Calculated properties

Zn2ScPd2 (C2/m) by r2SCAN → minimum optical phonon frequency ω_min at the Γ point (imaginary modes negative) 85.60 cm-1
Pd7In (I4/mmm), uniaxial strain ε = +2% along [100] by r2SCAN → minimum optical phonon frequency ω_min at the Γ point (imaginary modes negative) 90.57 cm-1
FeCo2Pt (P4/mmm) by SevenNet-l3i5 (machine-learned potential) → minimum optical phonon frequency ω_min at the Γ point (imaginary modes negative) 64.35 cm-1
TaW3 (Immm) by SevenNet-l3i5 (machine-learned potential) → minimum optical phonon frequency ω_min at the Γ point (imaginary modes negative) 114.5 cm-1
AgCuAl2 (I-4m2) by PET-OMat-S (machine-learned potential) → minimum optical phonon frequency ω_min at the Γ point (imaginary modes negative) 105.8 cm-1
KTlGeCl6 (F-43m), using the CsKGeCl6 cell parameters by PBEsol → minimum optical phonon frequency ω_min at the Γ point (imaginary modes negative) -25.48 cm-1
SrAg2PbS4 (I-42m), uniaxial strain ε = +1.5% along [100] by PBEsol → minimum optical phonon frequency ω_min at the Γ point (imaginary modes negative) 53.79 cm-1
hexagonal InFeO3, 3 GPa by MACE-MPA-0 (machine-learned potential) (remark: not the ground state) → minimum optical phonon frequency ω_min at the Γ point (imaginary modes negative) 75.04 cm-1
ordered Cd0.5Hg0.5S0.5Te0.5 (R3m), -3.6% equibiaxial strain in (10-10), other strain components zero by MACE-MPA-0 (machine-learned potential) → minimum optical phonon frequency ω_min at the Γ point (imaginary modes negative) 11.32 cm-1
Lu3CuO6 (P-1), uniaxial strain ε = +1% along [100] by r2SCAN → minimum optical phonon frequency ω_min at the Γ point (imaginary modes negative) 78.89 cm-1
L12 Fe3Ga (Pm-3m), +4.5% shear strain between [001] and [110] by r2SCAN → minimum optical phonon frequency ω_min at the Γ point (imaginary modes negative) 196.0 cm-1
ordered Cd1.5Hg0.5MnTe3 (P3m1), using the Cd3HgZn2Te6 cell parameters by SevenNet-0+D3(BJ) (machine-learned potential) → minimum optical phonon frequency ω_min at the Γ point (imaginary modes negative) 12.04 cm-1